Computed values

Q: What does SCAN+rVV10 give for Zr2Ti3C4N in Immm (remark: doubtful: it includes the strain energy of another functional's geometry)?
A: The energy of mixing from Ti5C4N and Zr5C4N in the Immm structure is 74.47 meV/atom.